Calculated properties

At the DFT (PBEsol) level, LuPd3Au (space group P1) (P1 ordering, 39% unlike pairs) shows a ΔHf of -0.64 eV atom⁻¹. At the RPA@r²SCAN level, rutile SnO2 shows a ΔHf of -1.93 eV atom⁻¹. In experiments on it, the formation enthalpy is -580.7 kJ/mol (tetragonal, 298 K). According to r2SCAN meta-GGA, FePt2Co6 (space group C2/m) has a ΔHf of -0.05 eV atom⁻¹. According to r2SCAN meta-GGA, wurtz-stannite Cu2CdSiSe4 has a ΔHf of -0.48 eV atom⁻¹. At the r²SCAN+rVV10 level, CoMn7 (space group Fm-3m) (remark: not the ground state; doubtful) shows a ΔHf of 0.42 eV atom⁻¹. At the r2SCAN meta-GGA level, Ca2Rh (space group Fm-3m) shows a ΔHf of -0.23 eV atom⁻¹. At the OFR2 level, Al3NAs2 (space group P-3m1) shows a ΔHf of -0.23 eV atom⁻¹. According to SCAN+rVV10, Mg2HfZrSb4 (space group P2/m) (remark: doubtful: it includes the strain energy of another functional's geometry) has a ΔHf of -0.40 eV atom⁻¹. According to optB88-vdW, MoPdS4 (space group P21/c) (remark: doubtful: it includes the strain energy of another functional's geometry) has a ΔHf of -0.51 eV atom⁻¹. At the r²SCAN+SOC level, La4PtSeS2 (space group Imma) (Imma order with 62% unlike pairs) (remark: doubtful: it includes the strain energy of another functional's geometry) shows a ΔHf of -2.06 eV atom⁻¹. According to r2SCAN meta-GGA, MgVS2 (space group C2/m) has a ΔHf of -1.44 eV atom⁻¹. According to r2SCAN meta-GGA, BaAg2PbSSe3 (space group Cm) has a ΔHf of -0.75 eV atom⁻¹. At the r2SCAN meta-GGA level, cubic Pb2ScNbO6 shows a ΔHf of -2.54 eV atom⁻¹. At the BEEF-vdW level, Ag3GeF7 (space group R3m) (remark: doubtful: it includes the strain energy of another functional's geometry) shows a ΔHf of -1.63 eV atom⁻¹. At the r2SCAN meta-GGA level, TaRu4Ge3 (space group I4/mmm) shows a ΔHf of -0.28 eV atom⁻¹. At the r2SCAN meta-GGA level, ZrVMoGa4 (space group I-4m2) shows a ΔHf of -0.42 eV atom⁻¹. According to MACE-MPA-0 (machine-learned potential), CaIr2In2 (space group I4/mmm) (initial structure: Fmmm) has a ΔHf of -0.29 eV atom⁻¹. At the DFT (PBEsol) level, InAl3PSb3 (space group Pmm2) shows a ΔHf of -0.15 eV atom⁻¹. At the MACE-MPA-0 (machine-learned potential) level, ZrRuCoAl (space group F-43m) shows a ΔHf of -0.59 eV atom⁻¹. At the HSE06 hybrid DFT level, Mg3RuPd2InGe2 (space group Amm2) shows a ΔHf of -0.52 eV atom⁻¹. At the rev-vdW-DF2 level, Hf3STe5 (space group P3m1) shows a ΔHf of -0.96 eV atom⁻¹. At the DFT (PBEsol) level, CdHgZn2S4 (space group Aem2) shows a ΔHf of -0.60 eV atom⁻¹. At the r2SCAN meta-GGA level, YRu2NiGa4 (space group R-3m) shows a ΔHf of -0.47 eV atom⁻¹. At the rMS-RPBEl level, MnFe4Co2Ni (space group I4/mmm) (remark: doubtful: it includes the strain energy of another functional's geometry) shows a ΔHf of -0.02 eV atom⁻¹.